Simulation summary

Calculations on GeO2 [Ama2] with DD-RSH-CAM yield a strong-absorption edge at α = 10 × 10⁴ cm⁻¹ of 8.932 eV, a reflectance (589 nm) of 3.849 %, an index of refraction at 589 nm of 1.488, a k at 589 nm of 0.000, an index of refraction at 193 nm of 1.586 and a k at 193 nm of 0.000. In experiments on GeO2 (quartz, P3121), the refractive index is 1.735.
Calculations on VCr7 [I4/mmm] (at 6 GPa) with r2SCAN yield an a-axis lattice constant of 3.993 Å, a length of lattice vector c of 11.32 Å, a density ρ of 7.638 g cm⁻³, a mean nearest-neighbour distance of 2.441 Å, a minimum first-shell coordination distance d_min of V of 2.455 Å and a longest V bond length in the first coordination shell of 2.455 Å.